When Mn2HfGe4O12 (P4/nbm) is calculated with r2SCAN+U, the ⟨V_Bader⟩(Mn) is 10.6 Å^3, the ⟨V_Bader⟩(Hf) is 9.7 Å^3, the ⟨V_Bader⟩(Ge) is 7.3 Å^3 and the ⟨V_Bader⟩(O) is 13.8 Å^3.
When Ca5Pt2Ga (I4/mcm) is calculated with r2SCAN meta-GGA, the ⟨V_Bader⟩(Ca) is 16.3 Å^3, the ⟨V_Bader⟩(Pt) is 37.5 Å^3 and the ⟨V_Bader⟩(Ga) is 56.8 Å^3.
We ran r2SCAN+rVV10 on C14H8MnN8 (C2/c) and found that its ⟨V_Bader⟩(Mn) is 10.1 Å^3, its ⟨V_Bader⟩(C) is 9.8 Å^3, its ⟨V_Bader⟩(N) is 18.3 Å^3 and its ⟨V_Bader⟩(H) is 6.5 Å^3.
When RbTlCu2Cl4 (I222) is calculated with r2SCAN+rVV10, the ⟨V_Bader⟩(Rb) is 25.4 Å^3, the ⟨V_Bader⟩(Tl) is 29.5 Å^3, the ⟨V_Bader⟩(Cu) is 18.6 Å^3 and the ⟨V_Bader⟩(Cl) is 29.9 Å^3.
When La3Ni4Sn4 (Immm) is calculated with r2SCAN meta-GGA, the ⟨V_Bader⟩(La) is 23.4 Å^3, the ⟨V_Bader⟩(Ni) is 18.5 Å^3 and the ⟨V_Bader⟩(Sn) is 26.6 Å^3.
We ran r2SCAN meta-GGA on FeAu2 (I4/mmm) and found that its ⟨V_Bader⟩(Fe) is 10.9 Å^3 and its ⟨V_Bader⟩(Au) is 18.5 Å^3.
We ran r2SCAN+rVV10 on CaAg2SiTe4 (I-42m) and found that its ⟨V_Bader⟩(Ag) is 25.4 Å^3, its ⟨V_Bader⟩(Ca) is 17.6 Å^3, its ⟨V_Bader⟩(Si) is 15.8 Å^3 and its ⟨V_Bader⟩(Te) is 43.6 Å^3.
When Ba3SrCu (P21/m) is calculated with r2SCAN meta-GGA, the ⟨V_Bader⟩(Ba) is 51.4 Å^3, the ⟨V_Bader⟩(Sr) is 65.4 Å^3 and the ⟨V_Bader⟩(Cu) is 32.0 Å^3.
When BaLa3Al2 (Pmc21) is calculated with r2SCAN meta-GGA, the ⟨V_Bader⟩(Ba) is 29.8 Å^3, the ⟨V_Bader⟩(La) is 29.3 Å^3 and the ⟨V_Bader⟩(Al) is 38.7 Å^3.
We ran r2SCAN meta-GGA on Mg6PdAg2 (P-3m1) and found that its ⟨V_Bader⟩(Mg) is 8.2 Å^3, its ⟨V_Bader⟩(Pd) is 32.7 Å^3 and its ⟨V_Bader⟩(Ag) is 43.0 Å^3.
We ran r2SCAN+rVV10 on Ag3AuI8 (C2/m) and found that its ⟨V_Bader⟩(Ag) is 20.2 Å^3, its ⟨V_Bader⟩(Au) is 22.6 Å^3 and its ⟨V_Bader⟩(I) is 40.7 Å^3.
We ran r2SCAN meta-GGA on CaAg5Ga2 (Immm) and found that its ⟨V_Bader⟩(Ca) is 15.1 Å^3, its ⟨V_Bader⟩(Ag) is 20.9 Å^3 and its ⟨V_Bader⟩(Ga) is 18.2 Å^3.
We ran r2SCAN+rVV10 on K2TlPaTe4 (P2/m) and found that its ⟨V_Bader⟩(K) is 23.2 Å^3, its ⟨V_Bader⟩(Tl) is 31.5 Å^3, its ⟨V_Bader⟩(Pa) is 22.9 Å^3 and its ⟨V_Bader⟩(Te) is 49.8 Å^3.
We ran r2SCAN+rVV10 on C27H41NO8S (P1) and found that its ⟨V_Bader⟩(C) is 8.8 Å^3, its ⟨V_Bader⟩(H) is 6.5 Å^3, its ⟨V_Bader⟩(O) is 15.5 Å^3, its ⟨V_Bader⟩(N) is 12.1 Å^3 and its ⟨V_Bader⟩(S) is 15.3 Å^3.
When PdAg6Zn10 (P-31m) is calculated with r2SCAN meta-GGA, the ⟨V_Bader⟩(Pd) is 18.9 Å^3, the ⟨V_Bader⟩(Ag) is 18.1 Å^3 and the ⟨V_Bader⟩(Zn) is 13.8 Å^3.
We ran r2SCAN meta-GGA on ZnPtTaO6 (P42nm) and found that its ⟨V_Bader⟩(Zn) is 8.6 Å^3, its ⟨V_Bader⟩(Pt) is 11.7 Å^3, its ⟨V_Bader⟩(Ta) is 9.1 Å^3 and its ⟨V_Bader⟩(O) is 11.9 Å^3.
When Y4SiSe2S (P2/m) is calculated with r2SCAN meta-GGA, the ⟨V_Bader⟩(Y) is 15.9 Å^3, the ⟨V_Bader⟩(Si) is 33.0 Å^3, the ⟨V_Bader⟩(Se) is 32.2 Å^3 and the ⟨V_Bader⟩(S) is 28.4 Å^3.
When K2SrSn4 (C2/c) is calculated with r2SCAN meta-GGA, the ⟨V_Bader⟩(K) is 23.3 Å^3, the ⟨V_Bader⟩(Sr) is 22.7 Å^3 and the ⟨V_Bader⟩(Sn) is 42.6 Å^3.
We ran r2SCAN+rVV10 on MgHg3Br8 (R-3m) and found that its ⟨V_Bader⟩(Mg) is 6.1 Å^3, its ⟨V_Bader⟩(Hg) is 20.7 Å^3 and its ⟨V_Bader⟩(Br) is 34.6 Å^3.
When Fe2IrPd (P4/mmm) is calculated with r2SCAN meta-GGA, the ⟨V_Bader⟩(Fe) is 10.2 Å^3, the ⟨V_Bader⟩(Ir) is 17.3 Å^3 and the ⟨V_Bader⟩(Pd) is 16.6 Å^3.
We ran r2SCAN+rVV10 on InGa2Bi2 (P4/mbm) and found that its ⟨V_Bader⟩(In) is 27.0 Å^3, its ⟨V_Bader⟩(Ga) is 20.1 Å^3 and its ⟨V_Bader⟩(Bi) is 30.3 Å^3.
When K2NaCrH6 (Fm-3m) is calculated with r2SCAN meta-GGA, the ⟨V_Bader⟩(K) is 20.2 Å^3, the ⟨V_Bader⟩(Na) is 9.8 Å^3, the ⟨V_Bader⟩(Cr) is 11.3 Å^3 and the ⟨V_Bader⟩(H) is 12.0 Å^3.
We ran r2SCAN meta-GGA on Ce2PbH2 (I4/mmm) and found that its ⟨V_Bader⟩(Ce) is 22.3 Å^3, its ⟨V_Bader⟩(Pb) is 38.6 Å^3 and its ⟨V_Bader⟩(H) is 8.2 Å^3.
We ran r2SCAN+rVV10 on Pb2US4 (Pbam) and found that its ⟨V_Bader⟩(Pb) is 25.0 Å^3, its ⟨V_Bader⟩(U) is 19.9 Å^3 and its ⟨V_Bader⟩(S) is 28.9 Å^3.
We ran r2SCAN meta-GGA on Y4RuPd (C2/c) and found that its ⟨V_Bader⟩(Y) is 20.7 Å^3, its ⟨V_Bader⟩(Ru) is 32.0 Å^3 and its ⟨V_Bader⟩(Pd) is 39.3 Å^3.
We ran r2SCAN meta-GGA on SrIn4Sn4 (P42/nmc) and found that its ⟨V_Bader⟩(Sr) is 23.3 Å^3, its ⟨V_Bader⟩(In) is 27.7 Å^3 and its ⟨V_Bader⟩(Sn) is 33.4 Å^3.
When CeMgSn (Pnma) is calculated with r2SCAN meta-GGA, the ⟨V_Bader⟩(Ce) is 26.4 Å^3, the ⟨V_Bader⟩(Mg) is 8.9 Å^3 and the ⟨V_Bader⟩(Sn) is 47.8 Å^3.
When Sc6PtAu5 (Immm) is calculated with r2SCAN meta-GGA, the ⟨V_Bader⟩(Sc) is 10.8 Å^3, the ⟨V_Bader⟩(Pt) is 28.2 Å^3 and the ⟨V_Bader⟩(Au) is 27.2 Å^3.
When Rb4LiPa3S8 (R-3m) is calculated with r2SCAN+rVV10, the ⟨V_Bader⟩(Rb) is 27.3 Å^3, the ⟨V_Bader⟩(Li) is 4.3 Å^3, the ⟨V_Bader⟩(Pa) is 20.7 Å^3 and the ⟨V_Bader⟩(S) is 32.6 Å^3.
We ran r2SCAN+rVV10 on K2Ag2ThS4 (C2/m) and found that its ⟨V_Bader⟩(K) is 21.2 Å^3, its ⟨V_Bader⟩(Ag) is 19.2 Å^3, its ⟨V_Bader⟩(Th) is 20.5 Å^3 and its ⟨V_Bader⟩(S) is 30.2 Å^3.
We ran r2SCAN+rVV10 on C16H36N4NiO4P2S4 (P-1) and found that its ⟨V_Bader⟩(N) is 15.3 Å^3, its ⟨V_Bader⟩(H) is 6.8 Å^3, its ⟨V_Bader⟩(Ni) is 15.0 Å^3, its ⟨V_Bader⟩(C) is 8.6 Å^3, its ⟨V_Bader⟩(P) is 4.4 Å^3 and its ⟨V_Bader⟩(O) is 14.5 Å^3.
We ran r2SCAN meta-GGA on BaZrTeO6 (P-31c) and found that its ⟨V_Bader⟩(Ba) is 26.2 Å^3, its ⟨V_Bader⟩(Zr) is 10.4 Å^3, its ⟨V_Bader⟩(Te) is 8.6 Å^3 and its ⟨V_Bader⟩(O) is 16.7 Å^3.